PBEsol on r²SCAN+rVV10 geometries run on I41/amd TiO2 (anatase) as a freestanding (112) slab 6 cation layers thick, 29 Å² surface cell, 1 HF added to each of the top and bottom faces (remark: not checked against measurements; these methods wrongly put other TiO2 phases below rutile) finished: energy relative to the bulk rutile (P42/mnm) phase and free HF at 0 K = -45.8 meV per cation, energy of the crystal that it was cut from relative to the bulk rutile (P42/mnm) phase = -63.4 meV per cation